Computed values

r2SCAN+rVV10 gives aniline adsorbed on hydroxylated β-Ga2O3(010), with 5.8 terminal OH and 5.8 bridging OH per nm² (coverage 0.73 per nm², intact) a min. d(N–Ga), adsorbate N to surface Ga of 2.18 Å, a shortest hydrogen bond donated by the adsorbate's N-H group, H···O distance of 2.16 Å, a largest change in C–N bond distance upon adsorption of 0.037 Å and a largest change in N–H bond distance upon adsorption of 0.012 Å.

r2SCAN+rVV10 gives SiMe3(NMe2) adsorbed on bare GaAs(110) (coverage 0.74 per nm², intact) a min. d(N–Ga), adsorbate N to surface Ga of 2.17 Å, a largest change in Si–N bond distance upon adsorption of 0.100 Å, a largest change in C–N bond distance upon adsorption of 0.037 Å and a largest change in Si–C bond distance upon adsorption of -0.022 Å.

r2SCAN+rVV10 gives aniline adsorbed on bare In0.5Ga0.5As(110) (coverage 0.69 per nm², intact) (remark: the alloy is an ordered stand-in) a min. d(N–Ga), adsorbate N to surface Ga of 2.21 Å, a largest change in C–N bond distance upon adsorption of 0.040 Å, a largest change in N–H bond distance upon adsorption of 0.018 Å and a largest Δr(C–C) upon adsorption of -0.011 Å.

r2SCAN+rVV10 predicts that Sn(NMe2)4 adsorbed on amorphous InGaZnO4 with 6.9 OH per nm² (coverage 0.86 per nm², intact) (remark: one small patch, and a learned potential made the glass; the surface is metastable, as it has a lower form; at best metastable, as a reacted form is lower in r2SCAN+rVV10) has a min. d(N–Ga), adsorbate N to surface Ga of 2.05 Å, a min. d(Sn–O), adsorbate Sn to surface O of 2.16 Å, a shortest H···N hydrogen-bond distance (surface O-H donor) of 1.68 Å, a largest change in Sn–N bond distance upon adsorption of 0.129 Å, a largest change in C–N bond distance upon adsorption of 0.032 Å and a largest change in C–H bond distance upon adsorption of -0.015 Å.